{"formula": "junction between In₀.₁₈₇₅Al₀.₁₂₅Ga₀.₆₈₇₅As and Al₀.₆₂₅Ga₀.₃₇₅As₀.₃₁₂₅P₀.₆₈₇₅ (substrate: GaAs(001))", "xc": "HSE06 with spin–orbit coupling", "conduction band lineup (Al₀.₆₂₅Ga₀.₃₇₅As₀.₃₁₂₅P₀.₆₈₇₅ measured from In₀.₁₈₇₅Al₀.₁₂₅Ga₀.₆₈₇₅As) [eV]": 0.0534, "valence band lineup (In₀.₁₈₇₅Al₀.₁₂₅Ga₀.₆₈₇₅As measured from Al₀.₆₂₅Ga₀.₃₇₅As₀.₃₁₂₅P₀.₆₈₇₅) [eV]": 0.565, "calculated band gap of In₀.₁₈₇₅Al₀.₁₂₅Ga₀.₆₈₇₅As [eV]": 1.23, "calculated band gap of Al₀.₆₂₅Ga₀.₃₇₅As₀.₃₁₂₅P₀.₆₈₇₅ [eV]": 1.85}
{"formula": "junction between InₓGa₁₋ₓSb (x = 0.1875) and In₀.₀₆₂₅Al₀.₇₅Ga₀.₁₈₇₅Sb (substrate: In₀.₁₂₅Al₀.₈₇₅Sb(001))", "xc": "HSE06 with spin–orbit coupling", "conduction band lineup (In₀.₀₆₂₅Al₀.₇₅Ga₀.₁₈₇₅Sb measured from In₀.₁₈₇₅Ga₀.₈₁₂₅Sb) [eV]": 0.689, "valence band lineup (In₀.₁₈₇₅Ga₀.₈₁₂₅Sb measured from In₀.₀₆₂₅Al₀.₇₅Ga₀.₁₈₇₅Sb) [eV]": 0.352, "calculated band gap of In₀.₁₈₇₅Ga₀.₈₁₂₅Sb [eV]": 0.327, "calculated band gap of In₀.₀₆₂₅Al₀.₇₅Ga₀.₁₈₇₅Sb [eV]": 1.37}
{"formula": "junction between LaGaO₃ and AgTaO₃ (substrate: SrTiO₃(001))", "xc": "a dielectric-dependent hybrid with spin–orbit coupling", "remark": "this method failed a lab check: barrier for electrons", "conduction band lineup (AgTaO₃ measured from LaGaO₃) [eV]": -1.82}
{"formula": "InP/Hg0.25Cd0.75S on InP(110)", "xc": "HSE06 with spin–orbit coupling", "remark": "this method failed a lab check: barrier for electrons", "conduction band lineup (Hg₀.₂₅Cd₀.₇₅S measured from InP) [eV]": -0.492}
{"formula": "junction between In₀.₃₇₅Al₀.₃₇₅Ga₀.₂₅As₀.₃₁₂₅Sb₀.₆₈₇₅ and In₀.₃₇₅Al₀.₅₆₂₅Ga₀.₀₆₂₅As₀.₃₁₂₅Sb₀.₆₈₇₅ (substrate: In₀.₆₂₅Al₀.₃₇₅As(001))", "xc": "HSE06 with spin–orbit coupling", "conduction band lineup (In₀.₃₇₅Al₀.₅₆₂₅Ga₀.₀₆₂₅As₀.₃₁₂₅Sb₀.₆₈₇₅ measured from In₀.₃₇₅Al₀.₃₇₅Ga₀.₂₅As₀.₃₁₂₅Sb₀.₆₈₇₅) [eV]": 0.235, "valence band lineup (In₀.₃₇₅Al₀.₃₇₅Ga₀.₂₅As₀.₃₁₂₅Sb₀.₆₈₇₅ measured from In₀.₃₇₅Al₀.₅₆₂₅Ga₀.₀₆₂₅As₀.₃₁₂₅Sb₀.₆₈₇₅) [eV]": 0.0513, "calculated band gap of In₀.₃₇₅Al₀.₃₇₅Ga₀.₂₅As₀.₃₁₂₅Sb₀.₆₈₇₅ [eV]": 0.853, "calculated band gap of In₀.₃₇₅Al₀.₅₆₂₅Ga₀.₀₆₂₅As₀.₃₁₂₅Sb₀.₆₈₇₅ [eV]": 1.14}
{"formula": "junction between AlₓGa₁₋ₓN (x = 0.1875) and In₀.₁₂₅Al₀.₆₂₅Ga₀.₂₅N (substrate: Al₀.₁₈₇₅Ga₀.₈₁₂₅N(0001))", "xc": "HSE06 with spin–orbit coupling", "conduction band lineup (In₀.₁₂₅Al₀.₆₂₅Ga₀.₂₅N measured from Al₀.₁₈₇₅Ga₀.₈₁₂₅N) [eV]": 0.104, "calculated band gap of Al₀.₁₈₇₅Ga₀.₈₁₂₅N [eV]": 3.60, "calculated band gap of In₀.₁₂₅Al₀.₆₂₅Ga₀.₂₅N [eV]": 3.83}
{"formula": "junction between InAs and In₀.₅₆₂₅Al₀.₄₃₇₅As₀.₃₇₅Sb₀.₆₂₅ (substrate: GaSb(110))", "xc": "HSE06 with spin–orbit coupling", "conduction band lineup (In₀.₅₆₂₅Al₀.₄₃₇₅As₀.₃₇₅Sb₀.₆₂₅ measured from InAs) [eV]": 0.953, "valence band lineup (InAs measured from In₀.₅₆₂₅Al₀.₄₃₇₅As₀.₃₇₅Sb₀.₆₂₅) [eV]": -0.328, "calculated band gap of InAs [eV]": 0.253, "calculated band gap of In₀.₅₆₂₅Al₀.₄₃₇₅As₀.₃₇₅Sb₀.₆₂₅ [eV]": 0.878}
{"formula": "PbZrO3/PbSnO3 on SrZrO3(001)", "xc": "a dielectric-dependent hybrid with spin–orbit coupling", "remark": "this method failed a lab check: barrier for electrons", "conduction band lineup (PbSnO₃ measured from PbZrO₃) [eV]": -0.922}
{"formula": "junction between GaAs and AlₓGa₁₋ₓAs (x = 0.9375) (substrate: GaAs(001))", "xc": "HSE06 with spin–orbit coupling", "conduction band lineup (Al₀.₉₃₇₅Ga₀.₀₆₂₅As measured from GaAs) [eV]": 0.118, "valence band lineup (GaAs measured from Al₀.₉₃₇₅Ga₀.₀₆₂₅As) [eV]": 0.546, "calculated band gap of GaAs [eV]": 1.30, "calculated band gap of Al₀.₉₃₇₅Ga₀.₀₆₂₅As [eV]": 1.97}
{"formula": "junction between InₓAl₁₋ₓAs (x = 0.5625) and InAs₁₋ₓPₓ (x = 0.4375) (substrate: InAs₀.₅₆₂₅P₀.₄₃₇₅(001))", "xc": "HSE06 with spin–orbit coupling", "conduction band lineup (InAs₀.₅₆₂₅P₀.₄₃₇₅ measured from In₀.₅₆₂₅Al₀.₄₃₇₅As) [eV]": -0.375, "valence band lineup (In₀.₅₆₂₅Al₀.₄₃₇₅As measured from InAs₀.₅₆₂₅P₀.₄₃₇₅) [eV]": 0.00233, "calculated band gap of In₀.₅₆₂₅Al₀.₄₃₇₅As [eV]": 1.11, "calculated band gap of InAs₀.₅₆₂₅P₀.₄₃₇₅ [eV]": 0.741}
{"formula": "junction between Ge and In₀.₀₆₂₅Al₀.₉₃₇₅As₀.₁₈₇₅P₀.₈₁₂₅ (substrate: GaAs(110))", "xc": "HSE06 with spin–orbit coupling", "remark": "this method failed a lab check: barrier for electrons", "conduction band lineup (In₀.₀₆₂₅Al₀.₉₃₇₅As₀.₁₈₇₅P₀.₈₁₂₅ measured from Ge) [eV]": -0.138}
{"formula": "junction between Ge and Si₁₋ₓGeₓ (x = 0.8125) (substrate: Si₀.₂₅Ge₀.₇₅(001))", "xc": "HSE06 with spin–orbit coupling", "conduction band lineup (Si₀.₁₈₇₅Ge₀.₈₁₂₅ measured from Ge) [eV]": 0.0348, "valence band lineup (Ge measured from Si₀.₁₈₇₅Ge₀.₈₁₂₅) [eV]": 0.194, "calculated band gap of Ge [eV]": 0.704, "calculated band gap of Si₀.₁₈₇₅Ge₀.₈₁₂₅ [eV]": 0.932}
{"formula": "junction between ZnₓCd₁₋ₓSe (x = 0.125) and HgₓCd₁₋ₓSe (x = 0.0625) (substrate: Zn₀.₂₅Cd₀.₇₅Se(001))", "xc": "HSE06 with spin–orbit coupling", "conduction band lineup (Hg₀.₀₆₂₅Cd₀.₉₃₇₅Se measured from Zn₀.₁₂₅Cd₀.₈₇₅Se) [eV]": -0.153, "valence band lineup (Zn₀.₁₂₅Cd₀.₈₇₅Se measured from Hg₀.₀₆₂₅Cd₀.₉₃₇₅Se) [eV]": -0.0568, "calculated band gap of Zn₀.₁₂₅Cd₀.₈₇₅Se [eV]": 1.44, "calculated band gap of Hg₀.₀₆₂₅Cd₀.₉₃₇₅Se [eV]": 1.23}
{"formula": "YGaO3/Ca0.5Pb0.5TiO3 on LaGaO3(001)", "xc": "a dielectric-dependent hybrid with spin–orbit coupling", "remark": "this method failed a lab check: barrier for electrons", "conduction band lineup (Ca₀.₅Pb₀.₅TiO₃ measured from YGaO₃) [eV]": -2.11}
{"formula": "junction between In₀.₂₅Al₀.₆₂₅Ga₀.₁₂₅As and GaAs (substrate: GaAs(001))", "xc": "HSE06 with spin–orbit coupling", "conduction band lineup (GaAs measured from In₀.₂₅Al₀.₆₂₅Ga₀.₁₂₅As) [eV]": -0.247, "valence band lineup (In₀.₂₅Al₀.₆₂₅Ga₀.₁₂₅As measured from GaAs) [eV]": -0.238, "calculated band gap of In₀.₂₅Al₀.₆₂₅Ga₀.₁₂₅As [eV]": 1.79, "calculated band gap of GaAs [eV]": 1.30}
{"formula": "junction between β-(AlₓIn₁₋ₓ)₂O₃ (x = 0.75) and β-(AlₓGa₁₋ₓ)₂O₃ (x = 0.375) (substrate: β-Ga₂O₃(010))", "xc": "a dielectric-dependent hybrid with spin–orbit coupling", "conduction band lineup (β-Al₀.₇₅Ga₁.₂₅O₃ measured from β-Al₁.₅In₀.₅O₃) [eV]": -0.0424, "calculated band gap of β-Al₁.₅In₀.₅O₃ [eV]": 6.08, "calculated band gap of β-Al₀.₇₅Ga₁.₂₅O₃ [eV]": 5.78}